Computed values

We ran r2SCAN meta-GGA on Zr3CoZn [P4mm] and found that its crystallographic density D$_{x}$ is 7.07 g/cm3, its E$_{compound}$ − E$_{competing}$ phases is 11 meV/atom, its cohesive energy is 4.90 eV per atom and its DOS(E$_{F}$) is 0.53 per eV per atom.
We ran r2SCAN meta-GGA on Sc$_{2}$SbSe [#59] and found that its compression modulus is 75 GPa.
We ran r2SCAN+U on NaNiO$_{2}$ [#15] and found that its formation energy from the elements is -1.3 eV per atom.
When ThFe$_{2}$GeC [#194] is calculated with r2SCAN meta-GGA, the magnetization M is 0.0 μB/atom.
We ran r2SCAN meta-GGA on MgZrO$_{3}$ [#161] and found that its compression modulus is 161 GPa.
We ran r2SCAN meta-GGA on VMo$_{2}$Cr [#129] and found that its atomic volume is 15 Å³ per atom.
When MoSi$_{2}$O$_{7}$ [#5] is calculated with r2SCAN meta-GGA, the magnetization M is 0.0 μB/atom.
We ran r2SCAN meta-GGA on BaFeSn [#194] and found that its max. atomic moment is 3.18 Bohr magnetons, its saturation magnetic polarisation J$_{s}$ is 0.00 T, its magnitude of the spin polarization at the Fermi level is 0.00 % and its energy advantage of parallel spin alignment over the best alternative arrangement is -75 meV per magnetic atom.
We ran r2SCAN meta-GGA on Sc$_{2}$AlN$_{3}$ [#62] and found that its crystallographic density D$_{x}$ is 3.29 g/cm3, its E$_{compound}$ − E$_{competing}$ phases is 398 meV/atom and its cohesive energy is 5.93 eV per atom.
We ran r2SCAN+rVV10 on the (0001) surface of TlGeTe [R-3m] and found that its surface energy per unit area is 0.1 J/m2.
We ran r2SCAN+rVV10 on Zn$_{4}$PF$_{5}$ [#4] and found that its crystallographic density D$_{x}$ is 4.68 g/cm3, its E$_{compound}$ − E$_{competing}$ phases is 27 meV/atom and its cohesive energy is 3.47 eV per atom.
When Mn$_{3}$CoPd$_{2}$ [#123] is calculated with r2SCAN meta-GGA, the formation energy from the elements is -0.4 eV per atom.